Y3Si5 on Si(001), with segregated Mo was studied in r2SCAN, where its specific interface energy γ_i equals 1.05 J m-2.
Within r2SCAN, YNi3 on Si(001) is found to have a specific interface energy γ_i of -0.08 J m-2.
Within r2SCAN, Zr₃In deposited on AlAs (001) is found to have a specific interface energy γ_i of 0.09 J m-2.
RhIn on ZnO(0001) was studied in r2SCAN, where its specific interface energy γ_i equals 1.35 J m-2.